DFT results

Formula  Space group  Method  Average imaginary part of the interband relative permittivity (800–2500 nm)
Y2MgZn16  R3m  r2SCAN meta-GGA  49
Ca2Zn6Sn3  P-62m  r2SCAN meta-GGA  19
intermetallic YPt  Cmcm, orthorhombic  r2SCAN meta-GGA  23
intermetallic SrYIn  P4/nmm, tetragonal  r2SCAN meta-GGA  19
Zr2AuZn2  P4/mbm  r2SCAN meta-GGA  29
SrIrIn  C2/m  r2SCAN meta-GGA  20
Pt3Cu4  Imm2  r2SCAN meta-GGA  50
YPdB4 (yttrium palladium boride)  I4/mmm, tetragonal  r2SCAN meta-GGA  31
W5As4 (tungsten arsenide)  I4/m, tetragonal  r2SCAN meta-GGA  26
intermetallic NbIrAuZn  P4mm, tetragonal  r2SCAN meta-GGA  33
Pd3Sn2Se2 (palladium tin selenide)  R-3m, rhombohedral  r2SCAN meta-GGA  28
Ca2NbPt3Si4 (calcium niobium platinum silicide)  P-4m2, tetragonal  r2SCAN meta-GGA  32